{"compound": "elpasolite Rb2NaScF6", "method": "r²SCAN+rVV10", "static dielectric constant": 7}
{"compound": "NaCaTi2VSiO10", "space_group": "C2, No. 5", "method": "r²SCAN", "static dielectric constant": 39}
{"compound": "RbBiO2", "space_group": "C2/c, No. 15", "method": "r²SCAN", "static dielectric constant": 12}
{"compound": "SmNbO4", "space_group": "C2/c", "method": "r²SCAN", "static dielectric constant": 20, "observed": "static permittivity 18.8 (ceramic, microwave frequency (GHz))"}